1. calcium and germanium co-doped zinc blende AlN, 25 at.% Ca and 25 at.% Ge on the cation sublattice, fully relaxed Al24Ca12Ge12N48 supercell, one special quasi-random structure: HSE06 on r2SCAN+rVV10 geometries (remark: this method missed its lab check) computed energy gap (counting any defect levels) 2.28 eV
2. polar orthorhombic (Pca21) HfO2 with Al on 6.25% of the cation sites and W on 3.12% of the cation sites, stress-free, one quasi-random Hf29Al2WO64 cell, uniform polarization reversal through the tetragonal structure: HSE06 on r2SCAN+rVV10 geometries (remark: the tetragonal structure is distorted) computed energy gap (at the transition state) 4.23 eV